DFT results

crystal	symmetry	method	permittivity at 633 nm (ε1)	permittivity at 633 nm (ε2)
Ba3GaSb2O9	P-3m1	r2SCAN	1.1	0.99
SrYRh4	F-43m, No. 216	r2SCAN	-17	19